orthorhombic Na5InO4 (Pmmn) | HSE06 | calculated band gap Eg 3.3 eV
tetragonal Hf3Ti2Ni4Ir11 (P4/mmm) | r²SCAN | density 17.39 g/cc | cohesive energy of the solid 7.00 eV/atom | DOS at the Fermi level 0.572 per eV per atom
tetragonal Na2MgC4 (P42/nnm) | r²SCAN | E_f 0.2 eV/atom
orthorhombic HfSnO4 (Cmmm) | HSE06 | magnetic moment per atom 0.0 μB/atom